We ran r²SCAN on a neutral native Ca interstitial (Ca$_\text{i}$) in Ca$_{6}$As$_{3}$O$_{2}$ in I4/mmm (33-atom cell) and found that its D(E) averaged from about 0.4 eV below to about 0.4 eV above E$_{F}$ is 0.371 states/eV per atom. We ran PBEsol on a Ga-for-Mn substitution (GaMn) in AgMnSe$_{2}$ in R3m (1 in 7) (remark: not the ground state) and found that its D(E) averaged from about 0.4 eV below to about 0.4 eV above E$_{F}$ is 0.520 states/eV per atom, its spin polarization near the Fermi level is 10.69 %, its net spin magnetization integrated over the cell is 21.41 μB and its maximum local spin moment is 3.560 μB. When a Zn-for-Ni substitution (ZnNi) in Zr$_{3}$Ni in Cmcm (1 in 6) is calculated with r²SCAN, the D(E) averaged from about 0.4 eV below to about 0.4 eV above E$_{F}$ is 1.064 states/eV per atom. We ran r²SCAN on neutral O in an interstitial position (O$_\text{i}$) in YRh$_{3}$Cu$_{2}$ in P6/mmm (36-atom cell) and found that its D(E) averaged from about 0.4 eV below to about 0.4 eV above E$_{F}$ is 0.874 states/eV per atom. We ran HSE06 on a Ni-for-Ge substitution (NiGe) in beta-MoGe$_{2}$ (1 in 18) and found that its D(E) averaged from about 0.4 eV below to about 0.4 eV above E$_{F}$ is 0.296 states/eV per atom. We ran PBEsol on tetragonal Ge₄MoTaTi₄Zr₂ in I4mm and found that its D(E) averaged from about 0.4 eV below to about 0.4 eV above E$_{F}$ is 0.716 states/eV per atom, its Hill-averaged shear modulus G$_{H}$ is 62.84 GPa, its Young's modulus (Voigt–Reuss–Hill average) is 166.5 GPa, its max. Γ phonon freq. (computed cell) is 357.8 cm-1, its formation energy referenced to the P4mm phases of ZrTi$_{2}$TaGe$_{2}$ and ZrTi$_{2}$MoGe$_{2}$ is 3.676 meV/atom and its ν$_{H}$ is 0.325. We ran r2SCAN+rVV10 on an In-for-Sn substitution (InSn) in Ca$_{2}$Pd$_{4}$SnSi$_{3}$ in P$\bar{4}$m2 (1 in 4) and found that its D(E) averaged from about 0.4 eV below to about 0.4 eV above E$_{F}$ is 0.437 states/eV per atom. When Sr$_{4}$Ni$_{4}$SbAs$_{3}$N$_{2}$ in P1 is calculated with PBEsol, the D(E) averaged from about 0.4 eV below to about 0.4 eV above E$_{F}$ is 0.599 states/eV per atom and the formation energy referenced to the C2/m phases of Sr$_{2}$Ni$_{2}$As$_{2}$N and Sr$_{2}$Ni$_{2}$Sb$_{2}$N is 10.72 meV/atom.